When Ga2Al2NP3 [Pm, No. 6] ([010]–[001] shear strain: +1.5%) is calculated with GFN1-xTB (tight binding), the energy relative to the unstrained cell is 0.506 meV/atom and the shear stress is 0.550 GPa.
We ran PET-OMAD-S (machine-learned potential) on LaPt5 [P6/mmm, No. 191] (uniaxial strain ∥ [1-100]: +1.6%) and found that its energy relative to the unstrained cell is 2.471 meV/atom and its uniaxial stress, positive in tension is 2.593 GPa.
When Y2GeSiO7 [Pm, No. 6] (+2% biaxial strain in (001), no Poisson relaxation) is calculated with GGA-PBE, the energy relative to the unstrained cell is 7.593 meV/atom and the mean in-plane stress, positive in tension is 4.368 GPa.
When 4H-SiC [P63mc] (-4.5% biaxial strain in the (0001) plane) is calculated with LDA, the energy relative to the unstrained cell is 88.47 meV/atom and the mean in-plane stress, positive in tension is -33.32 GPa.